Calculated properties

Within HSE06, CuMg14ZnO16 (space group P4/mmm, tetragonal) is found to have a high-frequency dielectric constant ε∞ of 3.22, a RI of 1.79, a birefringence δ of 0.034, an electronic zero-frequency reflectivity R(0) of 0.081 and an electronic polarisability of 30.3 Å³ per formula unit.
WNiP2 (space group P63/mmc) was studied in r2SCAN, where its vibrational Helmholtz energy A_vib at 50 K equals 48 meV/atom, its vibrational Helmholtz energy A_vib at 100 K equals 46 meV/atom, its vibrational Helmholtz energy A_vib at 200 K equals 34 meV/atom, its vibrational Helmholtz energy A_vib at 298 K equals 14 meV/atom, its vibrational Helmholtz energy A_vib at 600 K equals -90 meV/atom and its vibrational Helmholtz energy A_vib at 1000 K equals -285 meV/atom.